Simulation summary

| Compound | Space group | Case | Theory | Remark | Formation energy [eV per atom] | experiment |
|---|---|---|---|---|---|---|
| Mg3CoSi2O8 | Imma, #74 | - | PBE+U | - | -2.92 | - |
| CsLiS | P63/mmc | - | DFT-PBE | - | -1.12 | - |
| NaAuH2O2 | Pm | - | PBE+D4 | doubtful: it includes the strain energy of another functional's geometry | -0.65 | - |
| LuAgF4 | R-3m | - | DFT-PBE | doubtful | -2.94 | - |
| In6NI3 | Fm-3m, #225 | - | optB88-vdW | doubtful: it includes the strain energy of another functional's geometry | 0.00 | - |
| NaLaHf2O6 | Fm-3m, #225 | - | MACE-MPA-0 (machine-learned potential) | - | -3.34 | - |
| PbHgO2 | Pmma, #51 | - | DFT-PBE | - | -0.53 | - |
| CaFe2S4 | I4_1/amd, #141 | - | DFT-PBE | - | -0.65 | - |
| Ge9Si | R3m, #160 | - | PET-OMAD-S (machine-learned potential) | - | 0.00 | - |
| SnGeSi2O8 | Cmm2, #35 | - | RPBE | - | -1.78 | - |
| ZrSnS2Se2 | - | two-dimensional structure | DFT (LDA) | - | -0.87 | - |
| Ba4CrTaO8 | Cmmm, #65 | - | PBE+U | - | -3.16 | - |
| TaZrTi2Si8 | Amm2 | - | r2SCAN+SOC | doubtful: it includes the strain energy of another functional's geometry | -0.50 | - |
| Sr5Cd4Al | P4/mmm | - | PBE+rVV10L | - | -0.28 | - |
| Mo2SeTe3 | - | sheet | DFT (r2SCAN) | doubtful: it includes the strain energy of another functional's geometry | -0.40 | - |
| germanium monoxide | Cmce, #64 | - | r2SCAN+rVV10 | - | -1.08 | GeO (phase not stated): formation enthalpy -255.2 kJ/mol (298 K) |
| LaVGe4 | F222, #22 | - | DFT-PBEsol | - | -0.07 | - |
| CoNiIn | P3m1 | - | vdW-DF | doubtful: it includes the strain energy of another functional's geometry | 0.28 | - |
| GaVS2Se2 | P-4m2, #115 | - | PBE+D3(BJ) | - | -0.48 | - |
| CdZnGeO4 | Pmma, #51 | - | DFT-PBEsol | doubtful: it includes the strain energy of another functional's geometry | -1.44 | - |
| MgCdAs2O7 | C2, #5 | - | DFT-PBEsol | - | -1.59 | - |
| BiAs3Se2Te4 | R3m, #160 | - | optB88-vdW | doubtful: it includes the strain energy of another functional's geometry | -0.08 | - |
| Ga2SeS | Pmn2_1, #31 | - | DFT-PBE | - | -0.55 | - |
| Pb2SeTe | Pm, #6 | - | MACE-MPA-0 (machine-learned potential) | - | -0.49 | - |
| SnTi3S8 | P-4, #81 | - | DFT (r2SCAN) | doubtful: it includes the strain energy of another functional's geometry | -1.04 | - |
| Ge2ZrSiO6 | P4/mmm, #123 | - | SevenNet-l3i5 (machine-learned potential) | - | -1.77 | - |
| Cd4CuGaO6 | P2/m, #10 | - | DFT (LDA) | - | -1.34 | - |
| Pb6SSe2Te3 | C2, #5 | - | PET-OMAD-S (machine-learned potential) | - | -0.44 | - |
| YGaAlN3 | Imm2, #44 | - | revPBE | - | -0.65 | - |
| bismuth arsenate | I-4, #82 | - | PBE+D3 | doubtful: it includes the strain energy of another functional's geometry | -1.11 | BiAsO4 (phase not stated): formation enthalpy -795.21 kJ/mol (298.15 K) |
| InScN2 | P3m1, #156 | - | DFT-PBE | - | -0.79 | - |
| Hg7S6Se | Imm2, #44 | - | DFT (r2SCAN) | - | -0.20 | - |